r2SCAN run on cubic Cs4NaO12Pu3 (Im-3m, No. 229) finished: electron density of states mass = 1.8 m_e, effective density of conduction states at 300 K = 6.1e+19 per cm³, distance to the next conduction band of its spin = 0.36 eV, distance to the conduction bottom of the other spin = 0.39 eV, hole mass = 5.8 m_e, hole density of states mass = 3.3 m_e
r2SCAN+rVV10 run on BiMnSe2Br (C2/m) finished: electron density of states mass = 0.49 m_e, effective density of conduction states at 300 K = 8.6e+18 per cm³, distance to the next conduction band of its spin = 0.38 eV, hole mass = 0.74 m_e, hole density of states mass = 1.7 m_e, effective density of valence states at 300 K = 5.6e+19 per cm³